DFT results

DFT-r2SCAN gives AgAuZr2 (space group I4/mmm, #139) (at the lattice parameters of Zr2AuZn) (remark: doubtful) an intraband plasma frequency ω_p (isotropic average) of 6.596 eV and an intraband plasma frequency ω_p (E ∥ ab) of 6.814 eV.
DFT-PBEsol predicts that Au2WNb (space group Pmmm, #47) (at the lattice parameters of NbWIr2) (remark: doubtful) has an intraband plasma frequency ω_p (isotropic average) of 6.311 eV.
DFT-PBEsol predicts that W4TiSc (space group F-43m, #216) has an intraband plasma frequency ω_p (isotropic average) of 4.114 eV, a ⟨ρλ⟩ (orientational average) of 14.93 10⁻¹⁶ Ω m², a Poisson's ratio ν_H in the Hill approximation of 0.328, a polycrystalline longitudinal elastic wave velocity v_l of 4.959 km s⁻¹, a polycrystalline transverse sound velocity of 2.508 km s⁻¹ and a θ_D from elastic constants of 323.0 K.
DFT-PBEsol predicts that SnAu2 (space group I4/mcm, #140) has an intraband plasma frequency ω_p (isotropic average) of 6.462 eV, an intraband plasma frequency ω_p (E ∥ ab) of 5.478 eV, a c-axis Drude plasma frequency of 8.079 eV, a ⟨ρλ⟩ (orientational average) of 12.11 10⁻¹⁶ Ω m², a (ρλ)_ab of 15.16 10⁻¹⁶ Ω m² and a (ρλ)_c of 8.631 10⁻¹⁶ Ω m².
DFT-PBEsol gives AgNb2 (space group I4/mcm, #140) (at the lattice parameters of Nb2Pd) an intraband plasma frequency ω_p (isotropic average) of 3.745 eV, an intraband plasma frequency ω_p (E ∥ ab) of 3.766 eV, a c-axis Drude plasma frequency of 3.704 eV, a ⟨ρλ⟩ (orientational average) of 11.82 10⁻¹⁶ Ω m², a (ρλ)_ab of 11.71 10⁻¹⁶ Ω m² and a (ρλ)_c of 12.06 10⁻¹⁶ Ω m².
DFT-PBEsol gives PtSrBa (space group I4mm, #107) (at the lattice parameters of BaSrCu) (remark: doubtful: two programs disagree under PBEsol) an intraband plasma frequency ω_p (isotropic average) of 2.303 eV, an intraband plasma frequency ω_p (E ∥ ab) of 2.270 eV, a ⟨ρλ⟩ (orientational average) of 34.20 10⁻¹⁶ Ω m², a (ρλ)_ab of 33.42 10⁻¹⁶ Ω m² and a (ρλ)_c of 35.88 10⁻¹⁶ Ω m².
DFT-PBEsol gives YZnP (space group P-6m2) (on the lattice of YCuP) (remark: doubtful) an intraband plasma frequency ω_p (isotropic average) of 1.841 eV, an intraband plasma frequency ω_p (E ∥ ab) of 1.896 eV, a c-axis Drude plasma frequency of 1.725 eV and a (ρλ)_c of 79.33 10⁻¹⁶ Ω m².
DFT-PBEsol predicts that Al2PtTi (space group P4/mmm, #123) (remark: doubtful) has an intraband plasma frequency ω_p (isotropic average) of 3.452 eV and an intraband plasma frequency ω_p (E ∥ ab) of 3.134 eV.
DFT-r2SCAN gives Ti2TaGe3 (space group Pmmm) (remark: doubtful) an intraband plasma frequency ω_p (isotropic average) of 5.533 eV.
DFT-PBEsol predicts that InGa2Si (space group Pmmm) (on the lattice of InGa2Al) has an intraband plasma frequency ω_p (isotropic average) of 9.498 eV and a ⟨ρλ⟩ (orientational average) of 7.317 10⁻¹⁶ Ω m².
DFT-r2SCAN predicts that Sr2Cu (space group I4/mmm) has an intraband plasma frequency ω_p (isotropic average) of 4.130 eV, an intraband plasma frequency ω_p (E ∥ ab) of 4.051 eV, a c-axis Drude plasma frequency of 4.285 eV, a ⟨ρλ⟩ (orientational average) of 15.91 10⁻¹⁶ Ω m², a (ρλ)_ab of 15.37 10⁻¹⁶ Ω m² and a (ρλ)_c of 17.11 10⁻¹⁶ Ω m².
OFR2 predicts that HfSe (space group P63/mmc) has an intraband plasma frequency ω_p (isotropic average) of 3.555 eV, an intraband plasma frequency ω_p (E ∥ ab) of 3.501 eV, a c-axis Drude plasma frequency of 3.660 eV, a ⟨ρλ⟩ (orientational average) of 24.59 10⁻¹⁶ Ω m², a (ρλ)_ab of 23.58 10⁻¹⁶ Ω m² and a (ρλ)_c of 26.91 10⁻¹⁶ Ω m².
DFT-PBEsol gives SrSiSn3 (space group Fmm2, #42) an intraband plasma frequency ω_p (isotropic average) of 5.483 eV and a ⟨ρλ⟩ (orientational average) of 14.83 10⁻¹⁶ Ω m².
DFT-r2SCAN predicts that ZnRh2Cu (space group I-4m2, #119) (remark: doubtful) has an intraband plasma frequency ω_p (isotropic average) of 3.603 eV and an intraband plasma frequency ω_p (E ∥ ab) of 3.884 eV.
DFT-PBEsol predicts that RhAlMo2 (space group Cmmm, #65) has an intraband plasma frequency ω_p (isotropic average) of 5.929 eV and a ⟨ρλ⟩ (orientational average) of 8.459 10⁻¹⁶ Ω m².
DFT-PBEsol gives Sr2Zn2GeSn (space group P-6m2, #187) (remark: doubtful) an intraband plasma frequency ω_p (isotropic average) of 1.806 eV, an intraband plasma frequency ω_p (E ∥ ab) of 2.098 eV and a c-axis Drude plasma frequency of 0.992 eV.
DFT-r2SCAN gives In5Ge (space group Cmmm, #65) (at the lattice parameters of In5Sn) (remark: doubtful: a control may not isolate what it is meant to, or may not be quite as described) an intraband plasma frequency ω_p (isotropic average) of 7.966 eV and a ⟨ρλ⟩ (orientational average) of 9.368 10⁻¹⁶ Ω m².
DFT-r2SCAN predicts that AgCu2 (space group Fd-3m, #227) has an intraband plasma frequency ω_p (isotropic average) of 6.976 eV and a ⟨ρλ⟩ (orientational average) of 9.594 10⁻¹⁶ Ω m².
DFT-PBEsol gives RuY2Te (space group R-3m, #166) an intraband plasma frequency ω_p (isotropic average) of 1.558 eV, an intraband plasma frequency ω_p (E ∥ ab) of 1.431 eV, a c-axis Drude plasma frequency of 1.784 eV, a ⟨ρλ⟩ (orientational average) of 61.92 10⁻¹⁶ Ω m², a (ρλ)_ab of 58.35 10⁻¹⁶ Ω m² and a (ρλ)_c of 70.56 10⁻¹⁶ Ω m².
DFT-PBEsol gives WNbB (space group Cmcm, #63) (remark: doubtful) an intraband plasma frequency ω_p (isotropic average) of 4.425 eV.
DFT-PBEsol predicts that AgLaMgSi2 (space group I-4m2, #119) (remark: doubtful) has an intraband plasma frequency ω_p (isotropic average) of 3.557 eV and an intraband plasma frequency ω_p (E ∥ ab) of 3.286 eV.
DFT-PBEsol predicts that V4NbZr (space group F-43m, #216) has an intraband plasma frequency ω_p (isotropic average) of 3.794 eV, a ⟨ρλ⟩ (orientational average) of 8.298 10⁻¹⁶ Ω m², a Poisson's ratio ν_H in the Hill approximation of 0.455, a polycrystalline longitudinal elastic wave velocity v_l of 5.280 km s⁻¹, a polycrystalline transverse sound velocity of 1.511 km s⁻¹ and a θ_D from elastic constants of 206.6 K.
DFT-r2SCAN gives CuZrSi (space group P-6m2, #187) (remark: doubtful: two programs disagree under PBEsol) an intraband plasma frequency ω_p (isotropic average) of 4.681 eV and an intraband plasma frequency ω_p (E ∥ ab) of 4.835 eV.
DFT-r2SCAN predicts that Au5Sc (space group P-62m, #189) has an intraband plasma frequency ω_p (isotropic average) of 5.471 eV, an intraband plasma frequency ω_p (E ∥ ab) of 4.805 eV, a c-axis Drude plasma frequency of 6.606 eV, a ⟨ρλ⟩ (orientational average) of 12.30 10⁻¹⁶ Ω m², a (ρλ)_ab of 14.41 10⁻¹⁶ Ω m² and a (ρλ)_c of 9.508 10⁻¹⁶ Ω m².
DFT-PBEsol predicts that Al2Ti (space group Cmcm, #63) (remark: doubtful) has an intraband plasma frequency ω_p (isotropic average) of 3.643 eV and a ⟨ρλ⟩ (orientational average) of 13.42 10⁻¹⁶ Ω m².
DFT-PBEsol gives rutile OsO2 (+5.4% shear deformation between [110] and [001]) an intraband plasma frequency ω_p (isotropic average) of 3.414 eV, a ⟨ρλ⟩ (orientational average) of 14.46 10⁻¹⁶ Ω m², a strain energy per atom of 10.13 meV/atom and a τ of 5.670 GPa.
DFT-r2SCAN gives Hf2IrNi3 (space group R-3m) (remark: doubtful) an intraband plasma frequency ω_p (isotropic average) of 3.615 eV, an intraband plasma frequency ω_p (E ∥ ab) of 3.615 eV and a c-axis Drude plasma frequency of 3.616 eV.
DFT-PBEsol gives Ti2LaSi2N (space group I4/mmm, #139) (at the lattice parameters of LaRu2Si2N) an intraband plasma frequency ω_p (isotropic average) of 3.373 eV, an intraband plasma frequency ω_p (E ∥ ab) of 3.163 eV, a c-axis Drude plasma frequency of 3.758 eV, a ⟨ρλ⟩ (orientational average) of 11.09 10⁻¹⁶ Ω m², a (ρλ)_ab of 12.94 10⁻¹⁶ Ω m² and a (ρλ)_c of 8.620 10⁻¹⁶ Ω m².
DFT-r2SCAN gives Sn2AgCu2 (space group P-3m1, #164) an intraband plasma frequency ω_p (isotropic average) of 7.287 eV, an intraband plasma frequency ω_p (E ∥ ab) of 6.559 eV, a c-axis Drude plasma frequency of 8.560 eV, a ⟨ρλ⟩ (orientational average) of 10.28 10⁻¹⁶ Ω m², a (ρλ)_ab of 12.35 10⁻¹⁶ Ω m² and a (ρλ)_c of 7.698 10⁻¹⁶ Ω m².
DFT-PBEsol gives Nb2HfYGe2 (space group P4mm, #99) an intraband plasma frequency ω_p (isotropic average) of 3.675 eV, an intraband plasma frequency ω_p (E ∥ ab) of 3.814 eV, a c-axis Drude plasma frequency of 3.380 eV, a ⟨ρλ⟩ (orientational average) of 14.97 10⁻¹⁶ Ω m², a (ρλ)_ab of 13.66 10⁻¹⁶ Ω m² and a (ρλ)_c of 18.50 10⁻¹⁶ Ω m².
DFT-PBEsol predicts that TiPdTe4 (space group P-3m1) (on the lattice of PtPdTe4) (remark: doubtful) has an intraband plasma frequency ω_p (isotropic average) of 2.612 eV, an intraband plasma frequency ω_p (E ∥ ab) of 2.960 eV and a c-axis Drude plasma frequency of 1.715 eV.
DFT-r2SCAN predicts that CoAsTe (space group Pmn21, #31) (remark: doubtful: two programs disagree under PBEsol) has an intraband plasma frequency ω_p (isotropic average) of 1.672 eV.